{"compound": "perovskite CaTiO3 with 1 Ti replaced by Y and 1 O by F in a supercell of 8 formula units", "system": "lowest arrangement found, stress-free, space group P1", "method": "r²SCAN+rVV10", "remark": "not checked against measurements", "largest O displacement magnitude u_max from ideal positions [Å]": 0.73, "largest F displacement magnitude u_max from ideal positions [Å]": 0.72}
{"compound": "Mo (110), bare", "system": "reaction [C4H4N]* + MoO2Cl2 → Cl* + [C4H4N]MoO2Cl* at a full inhibitor layer of pyrrole (bound by pyrrole → C4H4N* + ½ H2; 4.6 per nm²), 1.54 nm² cell, gas at 10 Pa", "method": "transition-state theory on rev-vdW-DF2//r²SCAN+rVV10", "remark": "not checked against measurements; from a constrained structure, not a true saddle; the adsorbed precursor is ionized, so this holds only at about one per cell; the product can fall back, so it assumes a further step that takes 1 s; with estimated vibrations", "log10 of the site-normalised net rate (s⁻¹) at 250 °C, parallel reactions not considered": -11.8, "log10 of the site-normalised net rate (s⁻¹) at 400 °C, parallel reactions not considered": -12.4, "log10 of the site-normalised net rate (s⁻¹) at 550 °C, parallel reactions not considered": -12.7}
{"compound": "amorphous InGaZnO4 (cooled at 270 K/ps)", "system": "Zn atom (bonded to 4 O; 3.75 Å from the defect) at an O vacancy holding two H (charge +2; as one H on metal and a hydroxyl; the missing O was bonded to 2 In and 1 Ga; nearest metals Ga at 1.8 Å, In at 2.4 Å, Zn at 2.9 Å, In at 3.0 Å and In at 3.7 Å)", "method": "HSE06 on r²SCAN geometries", "remark": "such values missed their lab check; a learned potential made the glass", "C_Q (e²qQ/h) of ⁶⁷Zn [MHz]": -12.9}
{"compound": "4H-CSi", "system": "Nb substituting for Si, on the 2a site with 4 C neighbours at a mean 1.88 Å", "method": "HSE06 hybrid DFT", "highest thermodynamically stable charge state [e]": 1, "minimum stable charge q_min [e]": -1}
{"compound": "SiCO glass without hydrogen (carbon content 9 at.%, represented by Si42C10O64)", "system": "one HF molecule, at one cell's lowest site, centred 2.61 Å from the nearest atom of the undisturbed glass, closest contact H to O 1.69 Å", "method": "PBE0-D3(BJ) on r²SCAN+rVV10 geometries", "remark": "not checked against measurements; the glass is a bond-switching model; for the intact gas, which may also react with the glass", "binding energy of the dissolved species in the host (free gas as zero, negative if bound) [eV]": -0.43}
{"compound": "gas-phase dissociative ionization e⁻ + Hf(SiH3)(OMe)3 → Hf(OMe)3 + SiH3⁺ + 2 e⁻", "method": "B2GP-PLYP-D3(BJ)//ωB97X-D3(BJ)", "remark": "not checked against measurements", "minimum energy thermochemically required for the reaction at 0 K [eV]": 10.97}
{"compound": "Ru (0001), bare", "system": "reaction SiH3(NiPr2) → SiH3* + NiPr2* (SiH3(NiPr2) = (diisopropylamino)silane) at a full inhibitor layer of butanethiol (bound by BuSH → C4H9S* + ½ H2; 5.7 per nm²), less one molecule per cell,, 1.57 nm² cell, gas at 10 Pa", "method": "transition-state theory on optB88-vdW//r²SCAN+rVV10", "remark": "not checked against measurements; from a constrained structure, not a true saddle; the inhibitors move aside, over an unknown barrier; with estimated vibrations", "log10 of the rate constant from the adsorbed state in s⁻¹ at 250 °C": -16.2}
{"compound": "H3PO4-mediated Y–O bond scission in the Y2O3 model cluster Y(OH)F(H2O)-OY(OH)2(H2O) in water", "system": "3 further explicit waters, etchant at 1 mol/L, a path on which the metal first binds the new group", "method": "r²SCAN-D4/SMD//B3LYP-D4", "remark": "this method missed its lab check; the vibrations don't confirm a saddle; the metal has fewer neighbors than in many solids, so may react far more easily than its film; the metal may hold too few waters; ωB97M-V's barriers on metals are below measured ones; forms with a further bridge, which can be much lower, were left out", "Δ‡G at 25 °C (greatest increase from the reactants or any preceding local minimum) [kJ/mol]": 29.0, "log10 k (Eyring, per bond, k in s⁻¹, 25 °C, 1 M etchant)": 7.7}
{"compound": "AlN", "space_group": "P63mc", "system": "ordered Mn-for-Al substitution (1 per 8 Al sites), wurtzite structure, neutral Al7MnN8 cell of symmetry P3m1, in tension along [0001], other stresses relaxed", "method": "r2SCAN meta-GGA", "true tensile stress at 15% strain [GPa]": 38.5, "true tensile stress at 16.2% strain [GPa]": 39.3, "true tensile stress at 16.7% strain [GPa]": 39.2, "true tensile stress at 17.5% strain [GPa]": 38.6}
{"compound": "inward H diffusion at Cu(111)", "system": "the most weakly bound atom of an adsorbed layer of 15.8 H atoms/nm² (8 per cell), with the others left on the surface, from its most stable site up to 2.15 Å deep to that 2.15 to 4.3 Å deep, no tunneling", "method": "r²SCAN+rVV10 + harmonic transition-state theory on rescaled rev-vdW-DF2 geometries and vibrations", "remark": "not checked against measurements; metastable, as a structure with another adatom moved lies lower; the saddle leads to a state with another adatom moved", "decadic logarithm of the 200 °C rate coefficient in s⁻¹": 10.4, "decadic logarithm of the 300 °C rate coefficient in s⁻¹": 10.8, "decadic logarithm of the 400 °C rate coefficient in s⁻¹": 11.2}
{"compound": "copper interstitial in amorphous La2O3", "system": "charge +1, mean over cells", "method": "RPA on r²SCAN's orbitals", "remark": "not checked against measurements; a learned potential made the glass; a lower path may be missing; from 1 of 3 cells", "Δ(migration barrier) vs r2SCAN, 10 Å from the lowest-energy site [eV]": 0.11}
{"compound": "D03 Ni3Sb", "system": "r2SCAN structure", "method": "HSE06 + Boltzmann transport with a constant mean free path", "remark": "the same calculation in r2SCAN missed its lab check; the lattice has imaginary phonons at 295 K in one or more functionals", "effective carrier density derived from the magnitude of the averaged Hall coefficient at 295 K [×10²² cm⁻³]": 40.2, "Hall mobility μH at 295 K per nanometer of mean free path [cm²/(V s)]": 0.230}
{"compound": "SiCl2CH2CHCH2 on the Si-terminated (111) surface of NiSi2", "method": "optB88-vdW//rev-vdW-DF2", "remark": "the same calculation in rev-vdW-DF2 missed its lab check", "formation energy referenced to gas-phase CH4, SiH4, HCl and H2 [eV]": -0.45}
{"compound": "IrAl", "space_group": "Pm-3m", "system": "free-standing 1.21 nm diameter [110] nanowire, 36 atoms per repeat, as Al18Ir18, 300 K, current along the wire", "method": "PBEsol on rescaled r²SCAN geometries", "remark": "not checked against measurements; functionals differ widely on its moments", "ballistic quantum conductance at ΔEF = -0.2 eV [G₀]": 8.65, "ballistic quantum conductance at ΔEF = -0.1 eV [G₀]": 10.1, "ballistic quantum conductance at ΔEF = +0.1 eV [G₀]": 9.19, "ballistic quantum conductance at ΔEF = +0.2 eV [G₀]": 6.99}
{"compound": "gas-phase ion-pair formation e⁻ + Al(iBu)3 → Al(iBu)2⁻ + iBu⁺ (rearranged) + e⁻", "method": "ωB97M-V//ωB97X-D3(BJ)", "remark": "not checked against measurements", "minimum energy thermochemically required for the reaction at 0 K [eV]": 8.75}
{"compound": "oxidation of the Si-Si bond in the silicon cluster model SiH(SiH3)2-SiH3 by H2SO5 in aqueous solution", "system": "3 further explicit waters, etchant at 1 mol/L, its parts already together, one-step oxidation", "method": "ωB97M-V/SMD//B3LYP-D4", "remark": "this method missed its lab check; the change with temperature is unreliable; probably too high, as this functional overestimates saddles with a long O-O bond", "Δ‡G at 80 °C (greatest increase from the reactants or any preceding local minimum) [kJ/mol]": 145.5, "log₁₀(k_TST/s⁻¹) per bond (80 °C, [preassociated etchant] = 1 M)": -8.7, "Δ‡G at 130 °C (greatest increase from the reactants or any preceding local minimum) [kJ/mol]": 154.2, "log₁₀(k_TST/s⁻¹) per bond (130 °C, [preassociated etchant] = 1 M)": -7.1}
{"compound": "a-Al2O3 with an OH site density of 7.2 sites/nm²", "system": "reaction [C5H7O2]* + Hf(NMe2)4 → NMe2* + [C5H7O2]Hf(NMe2)3* (Hf(NMe2)4 = tetrakis(dimethylamido)hafnium) at a full inhibitor layer of acetylacetone (enol) (bound by Hacac + OH* → C5H7O2* + H2O; 3.6 per nm²), less one molecule per cell,, 1.11 nm² cell", "method": "HSE06-D3(BJ)//r²SCAN+rVV10", "remark": "not checked against measurements; one patch of a glass that a learned potential made; the slab has a lower form", "E(adsorbed products) − E(separated reactants) [eV]": 0.56}
{"compound": "the third transition state in the aqueous cleavage of the Si-O bond of SiF3-OSO2OH (a cluster model of SiO2 in sulfuric acid) by HF2⁻", "system": "3 further explicit waters, etchant at 1 mol/L, associative path; at this point: Si-O breaks and 2 H transfers", "method": "B3LYP-D4/C-PCM", "Si–O distance to the leaving group [Å]": 2.993, "magnitude of the imaginary frequency ν‡ [1/cm]": 50}
{"compound": "electron-impact ion-pair formation from gas-phase Si2HCl5 giving rearranged SiCl3SiHCl⁺ and Cl⁻", "system": "parent molecule: pentachlorodisilane", "method": "B2GP-PLYP-D3(BJ)//ωB97X-D3(BJ)", "remark": "not checked against measurements", "minimum energy thermochemically required for the reaction at 0 K [eV]": 8.57}
{"compound": "C6H6 on the Al-terminated (110) surface of Al3Ti", "method": "RPBE//rev-vdW-DF2", "remark": "the same calculation in rev-vdW-DF2 missed its lab check", "adsorption energy (negative values indicate binding) [eV]": 0.19, "formation energy (reference species: CH4(g), H2(g)) [eV]": 7.19}
{"compound": "gaseous BH(OH2)", "system": "name: aquahydridoboron", "method": "binary-encounter-Bethe (BEB) theory on Hartree-Fock orbitals with an ωB97M-V threshold", "remark": "not checked against measurements; a structure keeps a stray imaginary mode", "electron-impact total ionization cross section (TICS) at 50 eV [Å²]": 5.67, "electron-impact total ionization cross section (TICS) at 70 eV [Å²]": 5.73, "electron-impact total ionization cross section (TICS) at 100 eV [Å²]": 5.41, "electron-impact total ionization cross section (TICS) at 200 eV [Å²]": 4.16, "electron-impact total ionization cross section (TICS) at 500 eV [Å²]": 2.41, "electron-impact total ionization cross section (TICS) at 1000 eV [Å²]": 1.46}
{"compound": "anatase cell of 8 TiO2 units with 1 Y and 1 P occupying Ti positions", "system": "lowest arrangement found, stress-free, space group Cm, the ideal anatase cell's axes a ≤ b", "method": "r²SCAN+rVV10", "remark": "this method missed its lab check; the anatase cell is partly reconstructed", "soft-mode frequency ωs in the a direction [1/cm]": 318, "soft-mode frequency ωs in the b direction [1/cm]": 69, "soft-mode frequency ωs in the c direction [1/cm]": 185, "soft-mode dielectric strength normalised to the sum over all polar phonons (E ∥ a)": 0.25, "soft-mode fraction of the ionic dielectric constant along b": 0.14, "c-axis soft-mode contribution normalized to the c-axis ionic dielectric constant": 0.23}
{"compound": "a-HfO2 with an OH site density of 6.7 sites/nm²", "system": "reaction O-H* + HfCpCl3 → O-Hf(C5H5)Cl2* + HCl (HfCpCl3 = trichloro(cyclopentadienyl)hafnium) at a full inhibitor layer of bis(dimethylamino)dimethylsilane (bound by SiMe2(NMe2)2 + H* → SiC4H12N* + C2H7N; 1.7 per nm²), less one molecule per cell,, 1.19 nm² cell", "method": "HSE06-D3(BJ)//r²SCAN+rVV10", "remark": "not checked against measurements; one patch of a glass that a learned potential made", "E(adsorbed products) − E(separated reactants) [eV]": -1.08}
{"compound": "the gas-phase ligand exchange Ru(C2H5)Cp(CO)2 + AlH3 → RuH(C2H5)(CO)2 + AlH2Cp", "method": "ωB97M-V//ωB97X-D3(BJ) (ωB97X-V for some structures)", "remark": "not checked against measurements", "ΔHr(T = 298 K) [kJ/mol]": 101.5, "reaction Gibbs free energy (T = 100 °C, p = 1 bar) [kJ/mol]": 84.1, "reaction Gibbs free energy (T = 200 °C, p = 1 bar) [kJ/mol]": 79.2, "reaction Gibbs free energy (T = 300 °C, p = 1 bar) [kJ/mol]": 74.3, "reaction Gibbs free energy (T = 400 °C, p = 1 bar) [kJ/mol]": 69.3}
{"compound": "model 3 of the SiO2/Si(001) interface", "system": "O atom (bonded to 2 Si at 1.65 Å with an angle of 129°; 2.7 Å from the defect's centre; 1.0 Å into the Si from the interface) at a Si dangling bond (backed by three Si, a centre of the Pb family) with added OH (charge 0; 0.3 Å into the Si from the interface) in a stack", "method": "r²SCAN ΔSCF on HSE06 geometries", "remark": "atoms' shifts narrowly missed their lab check; one small model of the interface; includes a wider rearrangement of the stack; atoms move off their sites", "O 1s BE shift vs. the same atom without the defect [eV]": 0.45}
{"compound": "a-InGaZnO (In:Ga:Zn = 1:3:6)", "system": "Zn atom (bonded to 4 O; 3.63 Å from the defect) at interstitial H (charge -1; as H on metal; nearest metals Ga at 1.6 Å, In at 2.4 Å, Zn at 2.9 Å, Ga at 2.9 Å and Ga at 3.0 Å)", "method": "r2SCAN meta-GGA", "remark": "not checked against measurements; a learned potential made the glass; usually not the lowest form at this charge; without the cell's charged background, about 0.2 eV higher per unit of positive charge; with the core hole its sign may differ", "initial-state contribution to the Zn 1s binding energy shift from the average over Zn atoms in the defect-free film [eV]": 0.34, "defect-induced initial-state shift in the Zn 1s binding energy of the same atom [eV]": 0.01}
{"compound": "a-InGaZnO (In:Ga:Zn = 4:2:3)", "system": "In atom (bonded to 6 O; 3.84 Å from the defect) at interstitial H (charge -1; as H on metal; nearest metals Zn at 1.6 Å, In at 2.1 Å, In at 2.9 Å, In at 3.0 Å and In at 3.1 Å)", "method": "r2SCAN meta-GGA", "remark": "not checked against measurements; a learned potential made the glass; usually not the lowest form at this charge; without the cell's charged background, about 0.2 eV higher per unit of positive charge; with the core hole its sign may differ", "initial-state contribution to the In 1s binding energy shift from the average over In atoms in the defect-free film [eV]": -0.29, "defect-induced initial-state shift in the In 1s binding energy of the same atom [eV]": -0.14}
{"compound": "Si–Si bond-breaking reaction of NH4⁺/F⁻ with SiH2(SiH3)-SiH3, a cluster model for silicon, in water", "system": "3 further explicit waters, etchant at 1 mol/L, its parts already together, associative path", "method": "PBE0-D3(BJ)/SMD//B3LYP-D4", "remark": "this method missed its lab check", "Δ‡G at 25 °C (greatest increase from the reactants or any preceding local minimum) [kJ/mol]": 115.7, "log₁₀(k_TST/s⁻¹) per bond (25 °C, [preassociated etchant] = 1 M)": -7.5}
{"compound": "aqueous equilibrium [Sn(H2O)5]²⁺ + C2H4O7P2⁴⁻ ⇌ [Sn(C2H4O7P2)(H2O)2]²⁻ + 3 H2O", "system": "ligand, in any protonation state: 1-hydroxyethane-1,1-diphosphonate", "method": "r²SCAN-D4/SMD//B3LYP-D4 with no outer waters", "remark": "the same calculation in ωB97M-V/SMD missed its lab check; the method's mean absolute error on like measurements is 8.8 log units", "log stability constant (log₁₀ K) at 25 °C": 41.8}
{"compound": "amorphous Si3N4 with 4.3 NH2 and 4.3 NH per 100 Å² of surface", "system": "bis(ethylcyclopentadienyl)ruthenium adsorbed on a full inhibitor layer of trichloro(propyl)silane (bound by Si(nPr)Cl3 + H* → SiC3H7Cl2* + HCl; 2.6 per nm²), 1.16 nm² cell", "method": "transition-state theory on rev-vdW-DF2//r²SCAN+rVV10", "remark": "not checked against measurements; one patch of a glass that a learned potential made; the slab has a lower form; with estimated vibrations", "Arrhenius desorption activation energy of the intact molecule at 250 °C [eV]": 0.70, "base-10 logarithm of the rate constant for desorption of the intact molecule in s⁻¹ at 150 °C": 9.9, "base-10 logarithm of the rate constant for desorption of the intact molecule in s⁻¹ at 250 °C": 11.5, "base-10 logarithm of the rate constant for desorption of the intact molecule in s⁻¹ at 350 °C": 12.6}
{"compound": "gas-phase reaction Al(CH3CH(CH2)CH3)2(CH2CHCH2) → Al(CH3CH(CH2)CH3)(CH2CHCH2)(CH3CHCH2) + CH3", "method": "ωB97M-V//PBE0-D3(BJ)", "remark": "not checked against measurements", "ΔHr(T = 298 K) [kJ/mol]": 326.8}
{"compound": "bare NiSi(010), in the setting Pnma, whose b is the shortest axis", "system": "surface Ni atom (bonded to 4 Si, and to C of the adsorbate; level with the adsorbate-free surface's top heavy atom) beside reacted CF2 (split into CF (on Ni and Si) and F (on Si)), coverage 0.89 per nm²", "method": "r²SCAN ΔSCF on r²SCAN+rVV10 geometries", "remark": "its lab check passed, but had no case like this; the thin slab distorts; the surface is metastable, as it has a lower form; other products may be lower", "Ni 2p3/2 relative binding energy (substrate line set to zero) [eV]": -0.72, "initial-state Ni 2p3/2 chemical shift referenced to the substrate signal [eV]": -0.72, "relaxation contribution to the Ni 2p3/2 chemical shift with respect to the substrate peak [eV]": 0.00}